Calculated properties

1. Ni-Al compound Ni<sub>3</sub>Al<sub>4</sub> (space group #12), (110) face, 10.8 Å film: DFT (PBEsol) WF 4.35 eV
2. beta-FeB (space group Pnma), (001) surface, 8.0 Å film: DFT (PBE) WF 4.70 eV; vs measured: FeB (Pnma): work function 3.6 eV
3. yttrium aluminum nitride YAl<sub>2</sub>N<sub>3</sub> (space group #164), (10-10) face, 5.4 Å film: r2SCAN meta-GGA WF 4.38 eV
4. Sn<sub>2</sub>Ti<sub>2</sub>S<sub>7</sub>Se (space group #8), freestanding sheet, 1 layer: PBE+D3(BJ) WF 6.08 eV
5. CaF2-type nickel disilicide, (110) face, 9.6 Å film: DFT (PBE) WF 4.76 eV; vs measured: NiSi2 (Fm-3m): work function 5.03 eV
6. SbVSe4 (space group P2/m), sheet, 2 layers: DFT-LDA (remark: doubtful) WF 5.56 eV
7. NbB2, (11-20) film, about 9 Å thick: DFT (PBEsol) WF 4.74 eV
8. CrTi3ZrN5 (space group I4mm), (110) surface, 4.3 Å film: r2SCAN meta-GGA (remark: doubtful: the result may owe much to the strain of another method's geometry) WF 2.52 eV
9. WP2 (space group Cmc21), (010) surface, 16.8 Å film: RPBE WF 4.89 eV
10. titanium cobalt nickel silicide Ti<sub>2</sub>CoNiSi<sub>2</sub> (space group #31), (100) face, 5.5 Å film: DFT (PBE) WF 4.48 eV
11. FeB-type YNi (space group Pnma), (010) surface, 4.1 Å film: r2SCAN meta-GGA (remark: doubtful) WF 3.16 eV
12. orthorhombic zirconium ruthenium phosphide, (001) face, 7.3 Å film: r2SCAN+rVV10 WF 3.51 eV
13. ZrCS (space group C2/m), (010) surface, 5.4 Å film: DFT (PBE) WF 3.77 eV
14. 1H-AlCaSi, (11-20) face, 4.2 Å film: r2SCAN meta-GGA WF 3.86 eV
15. tantalum molybdenum selenide TaMoSe<sub>4</sub>, tantalum-site bismuth (Bi<sub>Ta</sub>) in a sheet, 25% Bi: DFT (PBE) WF 5.28 eV
16. titanium iridium silicide TiIrSi<sub>2</sub> (space group #11), (001) face, 12.0 Å film: r2SCAN+rVV10 WF 5.04 eV
17. Co-Cu compound CoCu<sub>2</sub> (space group #225), (110) face, 5.9 Å film: DFT (PBEsol) WF 4.12 eV
18. GaTlSeTe (space group #164), freestanding sheet, 1 layer: DFT-LDA (remark: doubtful) WF 4.99 eV
19. AgCdIn (space group Fmmm), (110) surface, 4.7 Å film: AM05 WF 3.84 eV
20. B2 OsTi (space group #221), (110) face, 8.7 Å film: DFT (PBEsol) WF 4.78 eV
21. zirconium titanium selenide Zr<sub>2</sub>TiSe<sub>6</sub>, neutral zirconium vacancy (V<sub>Zr</sub>) in a sheet, 36-atom cell: DFT-LDA WF 6.16 eV
22. niobium molybdenum sulfide NbMoS<sub>4</sub> (space group #8), freestanding sheet, 2 layers: r2SCAN meta-GGA WF 6.23 eV
23. titanium disilicide (TiSi<sub>2</sub>), thin film exposing the (001) face, about 7 Å thick, with Ni for the outermost Si: DFT (PBE) WF 3.87 eV
24. lithium titanium oxide LiTiO<sub>2</sub> (space group #141), (001) face, 4.2 Å film: r2SCAN meta-GGA (remark: doubtful) WF 2.12 eV
25. copper indium fluoride CuInF<sub>4</sub> (space group #12), (100) face, 13.7 Å film: PBE+U+D3(BJ) WF 5.78 eV
26. Si<sub>5</sub>C (space group #44), (100) face, 7.1 Å film: DFT (PBE) WF 4.92 eV
27. CoAgAl4 (space group R-3m), (11-20) surface, 6.2 Å film: DFT (PBE) WF 4.45 eV
28. Bi<sub>2</sub>Sb<sub>2</sub>S<sub>3</sub>Te<sub>3</sub>, sulfur-site phosphorus (P<sub>S</sub>) (next to 3 Sb) in a sheet, 1 in 6: PBE+D4 (remark: doubtful) WF 5.30 eV
29. niobium(IV) oxide (NbO<sub>2</sub>) (space group #12), (100) face, 6.2 Å film: DFT (PBE) WF 2.90 eV
30. 211 MAX phase vanadium aluminium carbide, (10-10) face, 12.6 Å film: DFT (PBE) WF 3.86 eV
31. Pt-Pd compound Pt<sub>2</sub>Pd<sub>3</sub> (space group #71), (010) face, 7.9 Å film: DFT (PBE) WF 5.26 eV
32. barium aluminum silicide Ba<sub>3</sub>Al<sub>2</sub>Si<sub>2</sub> (space group #71), (010) face, 10.2 Å film: r2SCAN meta-GGA WF 2.81 eV